Calculated properties

Y4Ge7 (space group No. 4), substitutional Sb on the Ge site (site 2 of 7), 1 in every 28 substituted
functional: r2SCAN
calculated E_gap (HOMO-LUMO): 0.000 eV

In4P2AsSb (space group Cm)
functional: r2SCAN+D3(BJ)
calculated E_gap (HOMO-LUMO): 0.088 eV

RhLi3H4 (space group No. 63), substitutional Fe on the Rh site, 1 in every 8 substituted
functional: PBEsol
calculated E_gap (HOMO-LUMO): 0.000 eV

ordered Cd0.6Zn0.4S0.4Te0.6 (space group No. 8), neutral H interstitial, 30 atoms per supercell
functional: WC
remark: doubtful: the moment doesn't fit the electron count, so bands are partly filled on this k-mesh
calculated E_gap (HOMO-LUMO): 0.000 eV

HfSnPt2Se8 (space group P2/m), Rh substituting for Pt (site 2 of 2), 1 in 4
functional: rVV10
calculated E_gap (HOMO-LUMO): 0.000 eV

ferroelectric lithium niobate (space group No. 161), substitutional Pd on the Li site, 1 in every 14 substituted
functional: WC
calculated E_gap (HOMO-LUMO): 0.000 eV

tiemannite (mercury selenide), substitutional Sc on the Hg site, 1 in every 16 substituted
functional: SCAN+rVV10
calculated E_gap (HOMO-LUMO): 0.000 eV

PdRb2F2Cl2 (space group No. 65), substitutional Br on the Cl site, 1 in every 8 substituted
functional: vdW-DF3-opt1
calculated E_gap (HOMO-LUMO): 1.568 eV

ordered HfSnS2.5Se1.5 (space group No. 156), neutral interstitial Hf, 48 atoms per supercell
functional: HSE06+D3(BJ)
calculated E_gap (HOMO-LUMO): 0.000 eV

MoLa3O6 (space group No. 148), neutral Cu interstitial, 40 atoms per supercell
functional: PBEsol
remark: not the ground state
calculated E_gap (HOMO-LUMO): 0.000 eV

CuAs3O8 (space group C2/m), Hg substituting for Cu, 1 in 4
functional: r2SCAN
calculated E_gap (HOMO-LUMO): 0.000 eV

ordered Mg0.2Cd0.8Te (space group No. 160), substitutional Bi on the Te site (site 4 of 5), 1 in every 20 substituted
functional: HSE06
calculated E_gap (HOMO-LUMO): 0.000 eV

Nb2Cu3O8 (space group No. 2), substitutional Be on the Cu site (site 1 of 2), 1 in every 6 substituted
functional: PBEsol0
remark: not the ground state
calculated E_gap (HOMO-LUMO): 3.484 eV
total magnetization of the cell: 5 Bohr magnetons
largest local magnetic moment (spin contribution): 0.750 Bohr magnetons

SnMgYb (space group No. 157), substitutional In on the Sn site (next to 3 Mg and 6 Yb), 1 in every 9 substituted
functional: mBEEF
remark: 4f levels left out
calculated E_gap (HOMO-LUMO): 0.000 eV

ordered Mg0.75Cd0.125Zn0.125S (space group No. 123), substitutional As on the S site (next to 6 Mg), 1 in every 16 substituted
functional: HSE06
calculated E_gap (HOMO-LUMO): 0.000 eV

CoK2S2 (space group No. 72)
functional: PBEsol
remark: not the ground state
calculated E_gap (HOMO-LUMO): 0.000 eV

Ge2VF8 (space group No. 12), neutral vacancy on the F sublattice (next to 1 V), 33 atoms per supercell
functional: HSE06+D3(BJ)
remark: doubtful: the k-mesh, or the interpolation on it, may be too coarse
calculated E_gap (HOMO-LUMO): 0.096 eV

PbSnS2 (space group C2/m)
functional: r2SCAN+SOC
calculated E_gap (HOMO-LUMO): 0.133 eV

Ga5InAs4Sb2 (space group No. 156), substitutional Ge on the Ga site (site 5 of 5), 1 in every 15 substituted
functional: SCAN+rVV10
calculated E_gap (HOMO-LUMO): 0.000 eV

RuTiO3 (space group No. 11), substitutional Pt on the Ti site, 1 in every 8 substituted
functional: HSE06
calculated E_gap (HOMO-LUMO): 1.273 eV
total magnetization of the cell: 2 Bohr magnetons
largest local magnetic moment (spin contribution): 0.782 Bohr magnetons

ordered Mg0.5Cd0.5Te (space group No. 25), substitutional Bi on the Te site (site 6 of 6), Bi doping level: 16.7%
functional: PBEsol
calculated E_gap (HOMO-LUMO): 0.000 eV

stannite Cu2CdGeSe4 (space group I-42m), Hg substituting for Cd, 1 in 5
functional: vdW-DF-C09
calculated E_gap (HOMO-LUMO): 0.000 eV

ordered GaSe0.5S0.5 (space group No. 166), neutral Ga on the S site, 32 atoms per supercell
functional: rVV10
remark: doubtful: the moment doesn't fit the electron count, so bands are partly filled on this k-mesh
calculated E_gap (HOMO-LUMO): 0.000 eV

Si8CGe7 (space group Cm)
functional: HSE06
calculated E_gap (HOMO-LUMO): 0.139 eV

Sn6Ge7Si3 (space group Pm), neutral Ge-on-Sn antisite (site 3 of 6), 32-atom cell
functional: r2SCAN
calculated E_gap (HOMO-LUMO): 0.000 eV

SeO2 (selenium dioxide) (space group No. 19), substitutional N on the O site (1-fold site), 1 in every 16 substituted
functional: r2SCAN+rVV10
calculated E_gap (HOMO-LUMO): 1.357 eV

Nb5Ta2N7 (space group No. 187), substitutional C on the N site (site 3 of 4), C doping level: 4.76%
functional: r2SCAN
calculated E_gap (HOMO-LUMO): 0.000 eV

Al5GaP3As3 (space group No. 6), neutral vacancy on the As sublattice (site 1 of 3), 24 atoms per supercell
functional: HSE06
calculated E_gap (HOMO-LUMO): 0.000 eV

MgCrO4 (magnesium chromate) (space group No. 12), neutral vacancy on the Mg sublattice (site 2 of 2), 24 atoms per supercell
functional: LDA+U
calculated E_gap (HOMO-LUMO): 0.000 eV

VMo3Te8 (space group No. 187), substitutional Se on the Te site (site 3 of 4), 1 in every 24 substituted
functional: LDA
remark: doubtful: the moment doesn't fit the electron count, so bands are partly filled on this k-mesh
calculated E_gap (HOMO-LUMO): 0.000 eV

ordered HgS0.25Se0.75 (space group No. 156), substitutional Sb on the S site, 1 in every 4 substituted
functional: PBEsol
calculated E_gap (HOMO-LUMO): 0.000 eV

MgBi2O6 (space group P42/mnm), As substituting for Bi, 25% As
functional: HISS+SOC
calculated E_gap (HOMO-LUMO): 2.384 eV